Calculated properties

[PBEsol ΔSCF on r2SCAN geometries] InGaZnO4 (space group P2/m), Zn on In's site, Ga and Zn ordered in rows, charge -1, on the In site with 6 O at 2.15 to 2.21 Å, atom: Zn with 6 O at 2.09 to 2.22 Å, part of the defect (remark: such values missed their lab check, which had only other elements): binding-energy shift of the Zn 2p photoemission peak from its position in the defect-free material = -0.41 eV
[r2SCAN + Boltzmann transport with a constant mean free path] CdPd₃O₄ (cadmium palladium oxide) (space group Pm3̄n, No. 223), geometry optimized at the r²SCAN level (remark: not checked against measurements; it has a gap, or nearly one, in some functional, so may be no metal): transverse orbital magnetoresistance Δρ/ρ at Bλ = 100 T nm (averaged over three axes) = 4.1 %, transverse orbital magnetoresistance Δρ/ρ at Bλ = 1000 T nm (averaged over three axes) = 140 %, longitudinal orbital MR (three-axis average, field × mean free path = 100 T nm) = 1.4 %, longitudinal orbital MR (three-axis average, field × mean free path = 1000 T nm) = 20 %
[RPBE//rev-vdW-DF2] splitting of surface-bound Ta(CH₃OH)(NH₂) into surface-bound Ta(NH₂) and CH₃OH on the nitrogen-terminated (101̄1) face of the epsilon phase of TaN: barrier height from the adsorbed reactant to the transition state = 0.65 eV
[DD-PBE0 on r2SCAN geometries] an extra Al atom in amorphous TiSi2O6, charge +3, Fermi level at mid-gap, mean over cells' lowest sites (remark: not checked against measurements; a learned potential made the glass): solution energy relative to a free Al atom = -7.06 eV
[r2SCAN+rVV10] a-SiC:H with 42 at.% H (modeled as Si₄₀C₄₄H₆₀), reaction Si-C + H2O → Si-OH + H-C of one molecule with one Si-C bond, at one 1.91 Å bond picked for a low product, with the attacked Si bonded to 1 H and 3 C, and the leaving C to 1 H and 3 Si at angles of 101°, 103° and 131° to the bond, in the product (remark: the glass is a bond-switching model): interatomic distance from the attacked Si center to the leaving-group C = 3.52 angstrom, distance of the molecule's oxygen atom from the attacked silicon atom = 1.65 angstrom, interatomic distance between the reacting molecule's O and the migrating H = 2.50 angstrom, distance of the transferred hydrogen atom from the leaving carbon atom = 1.09 angstrom
[rev-vdW-DF2//r2SCAN+rVV10] S/Ru(0001) with 7.9 S atoms nm⁻² adsorbed on the originally clean surface, reaction 1/2 S2(g) → S(surface), surface area of 0.76 nm² per cell (remark: r2SCAN+rVV10 missed its lab check): integral reaction energy at this coverage, averaged from zero coverage = -3.01 eV, interval-averaged reaction energy (coverage from 5.3/nm² to the current coverage) = -2.40 eV
[r2SCAN+rVV10] (001)-oriented SrTiO₃/BaZrO₃ perovskite superlattice, alternating 3 and 1 cation planes, zero stress, space group Pc (remark: not checked against measurements): normalized projection of the VBM onto O atoms = 0.98, Ti character of the CBM = 0.88, O character of the CBM = 0.10
[LAK ΔSCF on r2SCAN geometries] W(001)/o-Hf₀.₅Zr₀.₅O₂/W(001) capacitor with an excess of 6.0 O/nm², O atom (bonded to 2 W at 2.03 to 2.17 Å and 2 Zr at 2.13 to 2.20 Å; 2.4 Å from the defect's centre; 1.5 Å outside the electrode's outer plane that the polarization points towards) at interstitial H (0.4 Å outside the electrode's outer plane that the polarization points towards) in a stack (remark: atoms' shifts narrowly missed their lab check; one small model of the interface; the stack has a lower, rebuilt form; the oxide's binding energies are probably too high): O 1s core-level binding energy referenced to E_F and calibrated against one experimental peak = 530.68 eV
[r2SCAN ΔSCF] alpha-Al2O3 (space group R-3c), N on O's site next to interstitial H, charge 0, atom: N with 1 H at 1.02 Å and 4 Al at 1.88 to 2.03 Å, part of the defect (remark: such values missed their lab check): N 1s BE shift referenced to the nitrogen-on-oxygen defect with charge -1 = 2.73 eV, N 1s BE shift due to initial-state effects, relative to the N-on-O defect at q = -1 = 2.48 eV, core-hole screening contribution to the N 1s binding-energy shift with respect to substitutional N_O with charge -1 = 0.25 eV
[RPBE//rev-vdW-DF2] reaction SiF₃CH₃(a) → SiF₂CH₃(a) + F(a) on δ-Ni₂Si(100), Ni termination, b < a < c axis convention (remark: not checked against measurements): ΔE of reaction with adsorbates at infinite separation = 0.31 eV
[HSE06 on r2SCAN geometries] amorphous In-Ga-Zn-O (In:Ga:Zn = 2:1:3), O atom (bonded to 2 In and 1 Ga; 3.67 Å from the defect) at interstitial H (charge +1; as a hydroxyl; nearest metals In at 2.3 Å, Zn at 2.5 Å, In at 2.6 Å, Zn at 3.0 Å and In at 3.1 Å) (remark: such values missed their lab check; a learned potential made the glass): ¹⁷O quadrupole coupling C_Q (eQV_zz/h) = 5.65 MHz
[ωB97M-V//PBE0-D3(BJ)] the gas-phase reaction GeMe3(OEt) → GeMe2(OEt) + Me: bond strength as the dissociation enthalpy at T = 298 K = 334.6 kJ/mol, Gibbs free energy of reaction at 298 K and 1 bar = 284 kJ/mol, Gibbs free energy of reaction at 500 K and 1 bar = 250 kJ/mol, Gibbs free energy of reaction at 700 K and 1 bar = 215 kJ/mol
[scalar-relativistic LDA] an isolated pair of neutral Sn and Re atoms, lowest electronic state found, relative to the separate atoms (remark: not checked against measurements; lacks spin-orbit coupling, which matters here): energy relative to the separated atoms at R = 1.8 Å = 5.925 eV, energy relative to the separated atoms at R = 2 Å = -0.365 eV, energy relative to the separated atoms at R = 2.2 Å = -2.919 eV, energy relative to the separated atoms at R = 2.4 Å = -3.611 eV
[r2SCAN+rVV10] bare NiAl(110) surface, reaction HfCl4 → HfCl3* + Cl* at a full inhibitor layer of aniline (bound by aniline → C6H6N* + ½ H2; 4.3 per nm²), less one molecule per cell,, A = 0.92 nm² per cell: Hf–Cl distance between the reacting atoms in the transition state = 3.27 angstrom, Cl–Ni distance between the reacting atoms in the transition state = 2.91 angstrom
[ωB97X-D3(BJ)] product complex of the gas-phase reaction Si(CH3)3(NHSi(CH3)3) + Si(NH2)(OSiH3)3 → Si(CH3)3(NHSi(OSiH3)3) + Si(CH3)3(NH2), singlet; second reactant: a molecular model of an amino group on oxide; surface modeled: silicon oxynitride: Si–N distance (bond broken in the reaction) = 4.39 angstrom, bond order (Mayer) of the Si–N bond broken on going from reactants to products = 0.00, H–N distance (bond broken in the reaction) = 3.02 angstrom, bond order (Mayer) of the H–N bond broken on going from reactants to products = 0.00, r_Si–N (bond formed during the reaction) = 1.74 angstrom, Mayer bond order of the Si–N bond formed in the reaction = 1.03
[DLPNO-CCSD(T)/CBS//B3LYP-D4 plus ωB97M-V/SMD solvation with no outer waters] aqueous equilibrium [Ti(H2O)7]⁴⁺ + F⁻ ⇌ [TiF(H2O)5]³⁺ + 2 H2O (remark: the same calculation in ωB97M-V/SMD missed its lab check; the method's mean absolute error on like measurements is 9.5 log units): log10 of the association constant at 25 °C = 41.4